Compound  System  Method  Remark  Transition level above valence band of amorphous HfO2 (+1/0) [eV]
O-vacancy defect near the interface of an amorphous HfO2 film on amorphous SiO2 (model #2)  0.3 Å into the amorphous HfO2 from interface 1  HISS  one site in one model; a metastable level in HSE06; the same calculation in HSE06 missed its lab check  3.27